Calculated properties

Within PBEsol, zinc-blende Sn0.5Ge0.5 is found to have a Vickers hardness (empirical estimate) of 4.564 GPa, a longitudinal speed of sound in a polycrystal of 4.102 km/s, a transverse speed of sound in a polycrystal of 2.341 km/s and an elastic Debye temperature of 252.7 K.